DFT results

short-circuited W(110)/ZrO2(001)/W(110) capacitor with a polar Pca2_1 film, 8 cation planes thick, bcc W strained to fit the film, abrupt single-domain model, polarization counted from cubic fluorite, with 1/2 H added for each outermost cation at its top interface / PBEsol on r2SCAN+rVV10 geometries (remark: not checked against measurements; such voltages were far off in lab checks, mostly with the wrong sign) / built-in voltage (top electron barrier minus bottom, at zero displacement field) -0.09 V
shorted capacitor of polar (Pca21) ZrO2 (001) on Ti-ended TiN(111) and under Mo(110), 8 cation planes thick, rock-salt TiN and bcc Mo strained to fit the film, abrupt single-domain model, polarization counted from cubic fluorite / TASK on r2SCAN+rVV10 geometries (remark: not checked against measurements; a band edge is near the Fermi level in r2SCAN+rVV10, so carriers may spill into the film; electrons in the film probably pin an interface's barrier; such voltages were far off in lab checks, mostly with the wrong sign) / built-in voltage (top electron barrier minus bottom, at zero displacement field) 1.12 V
shorted capacitor of wurtzite Al0.67Sc0.33N (0001) on Al(111) and under Ru(0001), 8 cation planes thick, ordered alloy with zigzag chains of the rarer cation, fcc Al and hcp Ru strained to fit the film, abrupt single-domain model / PBEsol on r2SCAN+rVV10 geometries (remark: not checked against measurements; an electrode reconstructed; such voltages were far off in lab checks, mostly with the wrong sign) / built-in voltage (top electron barrier minus bottom, at zero displacement field) 0.49 V
a shorted capacitor of polar (Pca21) Hf0.5Zr0.5O2 (001) between Ti-ended TiN(111) electrodes, 8 cation planes thick, ordered alloy, rock-salt TiN strained to fit the film, abrupt single-domain model, polarization counted from cubic fluorite, with Y in place of all the outermost cations and 1/2 O removed for each outermost cation at its top interface / RPBE on r2SCAN+rVV10 geometries (remark: not checked against measurements; such voltages were far off in lab checks, mostly with the wrong sign) / built-in voltage (top electron barrier minus bottom, at zero displacement field) 0.69 V
short-circuited Mo(110)/Hf0.5Zr0.5O2(001)/Mo(110) capacitor with a polar Pca2_1 film, N = 8 cation planes, ordered solid solution, bcc Mo coherently strained to the film, abrupt single-domain slab, P measured from cubic Fm-3m fluorite, one monolayer of Ru in place of the top electrode's first plane / PBEsol on r2SCAN+rVV10 geometries (remark: not checked against measurements; an electrode reconstructed; such voltages were far off in lab checks, mostly with the wrong sign) / built-in voltage (top electron barrier minus bottom, at zero displacement field) 0.55 V
a shorted capacitor of polar (Pca21) Hf0.5Zr0.5O2 (111) between Rh(111) electrodes, 6 cation planes thick, ordered alloy, fcc Rh strained to fit the film, abrupt single-domain model, polarization counted from cubic fluorite, with 1 O removed for each outermost cation at its top interface / r2SCAN+rVV10 (remark: not checked against measurements; such voltages were far off in lab checks, mostly with the wrong sign) / built-in voltage (top electron barrier minus bottom, at zero displacement field) -0.51 V
a shorted capacitor of polar (Pca21) Hf0.5Zr0.5O2 (001) between Ta-ended TaN(111) electrodes, 8 cation planes thick, ordered alloy, rock-salt TaN strained to fit the film, abrupt single-domain model, polarization counted from cubic fluorite, with 1/2 O added and 1/2 H added for each outermost cation at its top interface / RPBE on r2SCAN+rVV10 geometries (remark: not checked against measurements; an electrode reconstructed; a band edge may be pinned at the Fermi level; such voltages were far off in lab checks, mostly with the wrong sign) / built-in voltage (top electron barrier minus bottom, at zero displacement field) -0.45 V
wurtzite AlN(0001) film sandwiched between two Pt(111) electrodes under short-circuit boundary conditions, 8 cation planes thick, fcc Pt strained to fit the film, abrupt single-domain model, with 2/3 N added for each outermost cation at its top interface / LDA on r2SCAN+rVV10 geometries (remark: not checked against measurements; an electrode reconstructed; such voltages were far off in lab checks, mostly with the wrong sign) / built-in voltage (top electron barrier minus bottom, at zero displacement field) 0.05 V